crystal & symmetry & experimental value & functional & formation enthalpy [eV atom⁻¹] \\
\hline
Cu7In8SnTe16 & I-4, #82 & - & HSEsol & -0.32 \\
Al3GeCN3 & Pm, #6 & - & HSE06 & -0.92 \\
Y3NiZn3Ge2 & P-62m & - & r2SCAN & -0.71 \\
MgCl2 & Im-3m, #229 & MgCl2 (hexagonal, R-3m): formation enthalpy = -641.3 kJ/mol, or -2.216 eV/atom (298 K) & r2SCAN+rVV10 & -1.76 \\
RuCu48Sn15 & Fmm2 & - & r2SCAN & 0.05 \\
SrLaMgRuO6 & P21, #4 & - & r2SCAN & -2.69 \\
Rb2Mo3O10 & C2/c, #15 & - & HSE06 & -2.04 \\
27R-SiC & R3m, #160 & SiC (cubic, F-43m): formation enthalpy = -66.9 kJ/mol (298 K) & r2SCAN & -0.30 \\
SrZn11 & I41/amd, #141 & - & r2SCAN & -0.21 \\
Cu4AuZn & P21/m, #11 & - & r2SCAN & -0.07 \\
Tb2MnIr3 & P63/mmc & - & r2SCAN & -0.84 \\
ordered Mg0.5Hg0.25Zn0.25Se & I-42m, #121 & - & r2SCAN & -1.00 \\
Sn3(P2O7)2 & P21/c, #14 & - & HSE06 & -2.03 \\
Zr2B & R-3m, #166 & - & r2SCAN & -0.50 \\
BaZnGe & P63/mmc, #194 & - & r2SCAN+rVV10 & -0.60 \\
Al3BN4 & Cm, #8 & - & HSE06 & -1.21 \\